Simulation summary

compound & symmetry & system & functional & remark & result & experiment \\
\hline
GeO2 & C2/c & - & PBEsol+D3 & doubtful & hole mass (harmonic mean over directions) 4.180 m_e & - \\
SiSn & P-6m2 & - & DFT-PBE & - & lattice constant a 4.218 Å; lattice constant c 14.30 Å; density 4.424 g/cm³; mean distance to the nearest neighbour 2.574 Å & - \\
Hg5S3Se2 & I-4m2 & - & DFT-PBEsol & - & bulk modulus 57 GPa & - \\
GaAs (gallium arsenide) & R-3m & - & GW (G0W0 from PBE) & - & computed smallest direct gap 1.296 eV & GaAs (cubic, F-43m): band gap 1.42 eV (direct) \\
Fe3Ni2 & C2/m & - & EAM (force field) & - & volume 11.1 Å³ per atom & - \\
PbZnSe2 & P3m1 & - & LAK & doubtful: it includes the strain energy of another functional's geometry & formation energy -0.65 eV per atom & - \\
Na2TaNbO6 & P4/mmm & uniaxial ε_[100] = -4.5%, ε⊥ = 0 & DFT-PBEsol & - & computed smallest direct gap 2.087 eV & - \\
Mg3CdZn4O8 & Pm & - & DFT (r2SCAN) & - & shortest distance from Cd to its first shell of neighbours 2.163 Å; longest distance from Cd to its first shell of neighbours 2.239 Å & - \\
SiO2 (silica) & P1 & (001) biaxial strain, ε = +1% & non-SCC DFTB (tight binding) & - & energy relative to the unstrained cell 0.895 meV/atom; mean in-plane stress, positive in tension 0.953 GPa & - \\
LiAgClBr & P4/mmm & (100) biaxial strain, ε = -1.2% & DFT-PBE & - & energy relative to the unstrained cell 1.208 meV/atom; mean in-plane stress, positive in tension -0.618 GPa & - \\
ZrMoSi4 & P2 & uniaxial strain ∥ [001]: -1.6% & SevenNet-l3i5 (machine-learned potential) & - & energy relative to the unstrained cell 1.840 meV/atom; uniaxial stress, positive in tension -2.525 GPa & - \\
ScInAl2N4 & Ama2 & - & DFT-PBE & - & formation energy -0.97 eV per atom & - \\